Calculated properties

rocksalt-structured ZnO with substitutional Sr at a cation fraction of 4.17%, stress-free, one quasi-random Zn46Sr2O48 cell
functional: r²SCAN+rVV10
volume per cation site: 19.83 Å³

the aqueous half-reaction [Cu(CHO2)(H2O)5]⁺ + e⁻ ⇌ [Cu(CHO2)(H2O)2] + 3 H2O, ligand, in any protonation state: formate
functional: r²SCAN-D4/SMD//B3LYP-D4 with no outer waters and a literature proton hydration energy
remark: the same calculation in ωB97M-V/SMD missed its lab check; the method's mean absolute error on like measurements is 0.26 V
standard reduction potential vs SHE: 0.16 V

adsorbed NH3 on the distorted bare c-TaN(100) surface, coverage 0.65 per nm², intact
functional: r²SCAN+rVV10
remark: this method missed its lab check; the thin slab distorts; the surface is metastable, as it has a lower form
adsorption energy (negative if bound): -1.40 eV

H-passivated InN(0001), reaction SiH4(g) + H* → SiH3* + H2(g) (exchange with a surface group; the molecule's Si atom gives one of its own H atoms to the leaving group, and takes the surface's) at a surface In atom, H on three top atoms in four, 1.30 nm² cell
functional: r²SCAN+rVV10
length of the new Si-In bond in the product: 2.59 Å
length of the new Si-H bond in the product: 1.49 Å

Si(CH3)3 adsorbed on Pt(111)
functional: rev-vdW-DF2
remark: this method missed its lab check
formation energy (against CH4(g), SiH4(g) and H2(g)): -0.92 eV

Si0.5Ge0.5(100)-(2×1), with one H on each dimer atom, etch step (*GeH)(*Si)2SiF + HF(g) + H2O(g) → (*Si)2SiF2 + *GeH2 + H2O(g) (HF breaking the Si-Ge dimer bond, with H2O as the proton's relay), at the Si that starts bonded to F at 1.62, Si at 2.35, Si at 2.36 and Ge at 2.46 Å, whose 2.46 Å bond breaks, 1.22 nm² cell
functional: transition-state theory on rev-vdW-DF2//r²SCAN+rVV10
remark: r2SCAN+rVV10 missed its lab check on barriers; one random arrangement of the alloy
log10 of the rate constant of crossing the barrier in s⁻¹ (from the adsorbed state, 25 °C): -1.0
log10 of the rate constant of crossing the barrier in s⁻¹ (from the adsorbed state, 250 °C): 4.0
log10 of the rate constant of crossing the barrier in s⁻¹ (from the adsorbed state, 600 °C): 6.6

H-passivated GaN(0001), except at the reaction site, reaction NH2* + H* → NH3(g) (recombinative desorption) at two neighbouring top atoms (In-NH2 and Ga-H), H on three top atoms in four, 1.05 nm² cell
functional: rev-vdW-DF2//r²SCAN+rVV10
remark: not checked against measurements; the surface rearranged as it relaxed
reaction energy (to the separated products): 1.75 eV
reaction energy (to the adsorbed products, before desorption): 0.10 eV
desorption energy of the gaseous product: 1.66 eV

NiAl (CsCl prototype), Σ3 (111)[1-10] symmetric tilt grain boundary, Mn on Ni site, one solute atom per 0.57 nm²
functional: DFT (PBEsol)
remark: not checked against measurements
segregation energy from a substitutional site in bulk NiAl (negative if bound) (most stable site): -0.28 eV

gaseous Nb(NtBu)Br2, name: dibromo(tert-butylimido)niobium
functional: ωB97M-V without VV10//ωB97X-D3(BJ)
dipole moment: 2.56 D

alpha-aluminium oxide (R-3c), As_{i}
functional: r2SCAN meta-GGA
remark: the guest may have taken a host atom's site
Bader charge of the As atom (defect charge +5): 2.91 e
Bader charge of the As atom (defect charge -3): -2.22 e

dissociation of adsorbed RuCl2(CO) into adsorbed RuCl2 and adsorbed CO on the Ru/Si-terminated (110) surface of CsCl-type RuSi
functional: optB88-vdW//rev-vdW-DF2
remark: the same calculation in rev-vdW-DF2 missed its lab check
activation barrier from the adsorbed reactant: 0.99 eV

bixbyite indium sesquioxide (Ia-3), Ru_{In}, in its lowest form at each charge
functional: DD-r²SCAN
remark: a doubtful electronic state; not checked against measurements
relaxation volume (charge 0): -5.0 Å³

decomposition of adsorbed Mo(NH3)F5 to adsorbed MoF5 and NH3 over the Mo/N-terminated (001) surface of β-Mo2N
functional: rev-vdW-DF2
remark: this method puts whole depositions too far uphill; the program warned about an electronic state
reaction energy (each species adsorbed separately): -1.49 eV

hydroxylated (-111) surface of monoclinic ZrO2, with 4.5 bridging OH groups per nm², reaction O-H* + Hf(NO3)4 → O-Hf(NO3)3* + HNO3, 1.33 nm² cell, gas at 10 Pa
functional: transition-state theory on rev-vdW-DF2//r²SCAN+rVV10
remark: this method missed its lab check on sticking probabilities; a higher saddle may lie on the way; a lower path may exist; includes a rearrangement of the surface; the adsorbed molecule has a nearly broken bond; the saddle may be that of another motion
Arrhenius activation energy of the reaction from the adsorbed state (250 °C): 1.59 eV
log10 of the rate constant of the reaction from the adsorbed state in s⁻¹ (250 °C): -2.1

4H-carborundum, Os_{Si}, on the quasi-cubic site of Si, net spin 2 μB at charge +2 and 1 μB at charge +1
functional: HISS
remark: this method missed its lab check
transition level above valence band (+2/+1): 0.45 eV
transition level below conduction band (+2/+1): 3.23 eV

bare Ru(0001) surface, reaction [C2H5O]* + Ru(PhEt)(Et-chd) → [C2H5O]Ru(PhEt)* + Et-chd (Ru(PhEt)(Et-chd) = (1-ethyl-1,4-cyclohexadiene)(ethylbenzene)ruthenium) at a full inhibitor layer of ethanol (bound by EtOH → C2H5O* + ½ H2; 5.7 per nm²), 1.57 nm² cell, gas at 10 Pa
functional: transition-state theory on rev-vdW-DF2//r²SCAN+rVV10
remark: not checked against measurements; from a constrained structure, not a true saddle; the products lie above the transition state; with estimated vibrations
Arrhenius activation energy of the reaction from the adsorbed state (250 °C): 2.36 eV
log10 of the rate constant of the reaction from the adsorbed state in s⁻¹ (250 °C): -7.8
log10 of the reaction probability per collision (250 °C): -31.0